We ran DFT-r2SCAN on neutral V(Nb) in rhombohedral TiTa2NbMo4 (space group R-3m) (32 atoms/cell) and found that its mean outward shift of the defect site's first shell of neighbours is -0.079 Å and its largest shift of a host atom is 0.088 Å. When the (0 0 1) surface of cubic IrBiSe (space group P2_13) (12.6 Å thick) is calculated with DFT-HSE06, the ionization energy is 4.93 eV.